DFT results

ωB97M(2)//PBE0-D3(BJ) run on the gas-phase reaction Ti(NHMe)(OMe)3 → TiH(OMe)3 + HN=CH2 (remark: not checked against measurements) finished: ΔrH(298 K) = 192.3 kJ/mol
ωB97M(2)//PBE0-D3(BJ) run on gas-phase reaction SnBr4 + H2S → SnBr3(SH) + HBr (remark: not checked against measurements) finished: ΔrH(298 K) = 35.7 kJ/mol
r2SCAN-D4//PBE0-D3(BJ) run on the gas-phase reaction WOF2 → WF2 + O (remark: not checked against measurements; the program warned about an electronic state; spin-orbit coupling is treated only roughly; a ground state's spin is unsure) finished: heat of reaction, ΔH, at 298 K = 780.7 kJ/mol
r2SCAN-D4//ωB97X-D3(BJ) run on gas-phase oxidative addition CoCp(CO) + SiH2Cl2 → CoH(SiHCl2)Cp(CO) (remark: the same calculation in ωB97M-V missed its lab check on transition metals' reaction enthalpies) finished: reaction enthalpy ΔHr (298 K) = -145.6 kJ/mol